Formula & Case & Functional & Remark & Lower bound of the atomic layer deposition temperature window, scanned over 50–400 °C [°C] \\
\hline
thermal ALD of Ni on Ni(111) from Ni(EtCp)2, then chd & doses: 10 Pa for 2 s then 100 Pa for 10 s, with 5 s purges, chd: 1,3-cyclohexadiene & a mean-field microkinetic model on r2SCAN+rVV10//rev-vdW-DF2 (worse than guessing on published processes) & this model missed its lab check; the model has no sink for the precursor's carbon, so any that stays limits growth & 50 \\